compound; space group; system; theory; remark; ionization potential [eV]
Sr₃Bi₂(11-20) surface; P-3m1; 14.1 Å slab; SCAN+rVV10; -; 3.40
Hf₂SnS₆; P-31m; sheet, 1L; optB88-vdW; -; 7.01
Cd₂ZnS₂Te(100) surface; Imm2; 6.2 Å slab; vdW-DF-cx; doubtful: the cells may differ in a second way, such as a distortion that only some of them made, so their differences needn't come from the stated change; 5.42
Ba₂SrS₃(10-10) surface; P-3m1; 3.8 Å slab; HSEsol; -; 4.04
Mo3Re2S10; Cm; sheet, 2 layers; r2SCAN; -; 4.52
Tl2TiCl2Br4; C2/m; (001) surface, 11.7 Å film; r2SCAN; -; 6.94
AgSbS(100) surface; Pnma; 18.5 Å slab; HSE06; -; 5.13
ordered Mg₀.₄Zn₀.₆Se₀.₈Te₀.₂(11-20) surface; R3m; 6.2 Å slab; WC; -; 5.64